Calculated properties

DFT (r2SCAN) gives tetragonal BeTeO4 in I-4 (+5.4% [100]/[001] shear strain) (remark: without LO-TO splitting) a highest-frequency Γ mode without LO–TO splitting of 846 cm^-1. PET-OMat-S (machine-learned potential) predicts that tetragonal MoTiK2O6 in P4/mmm has a lowest Γ-point phonon frequency excluding acoustic modes (imaginary reported as negative) of -321.2 cm^-1.